Calculated properties

[r2SCAN+rVV10] Ta2CuSe5 (Cmcm): net magnetization = 0.0 μB per atom
[G0W0@r2SCAN (with r2SCAN's spin-orbit coupling added)] BeCsH3 (Pmmn): calculated min. direct gap (G0W0, incl. SOC) = 6.04 eV, calculated energy difference between the lowest direct and fundamental quasiparticle gaps (G₀W₀ including spin–orbit coupling) = 0.08 eV
[derived from G0W0@r2SCAN] CdInAlTe4 (I-4): calculated absolute deviation of the G₀W₀ quasiparticle gap from 1.7 eV = 0.75 eV
[PBEsol with the coupling to phonons] Li4Na (I4/m): electronic specific heat coefficient γ = 7.42 mJ/(mol K²)
[r2SCAN] Hf3B2N2 (R3m): density ρ = 12.60 g cm⁻³, energy of cohesion = 7.32 eV/atom, density of states at the Fermi level = 0.169 per eV per atom
[the Wannier-Mott model (on r2SCAN's masses and permittivity)] SnRbP (P63mc): exciton radius in the hydrogenic Wannier-Mott model = 40.0 angstrom, exciton binding energy Eb (Wannier–Mott model) = 0.023 eV
[r2SCAN] TlLiS (P4/nmm): high-frequency dielectric constant ε∞ (r2SCAN) = 7.27
[r2SCAN+rVV10] VNbCaO6 (Cm): density ρ = 4.04 g cm⁻³, decomposition energy (negative if stable) = 27 meV atom⁻¹, energy of cohesion = 6.43 eV/atom
[r2SCAN] Ni4La3Ge2 (P-62m): density ρ = 7.17 g cm⁻³, energy of cohesion = 4.79 eV/atom, density of states at the Fermi level = 0.75 per eV per atom
[r2SCAN] K3Cu4Se4 (C2/m): net magnetization = 0.0 μB per atom
[HSE06] AuK (Fm-3m): cell volume per atom = 40 Å3/atom
[r2SCAN] Cu4YLu5 (Cm): cell volume per atom = 22 Å3/atom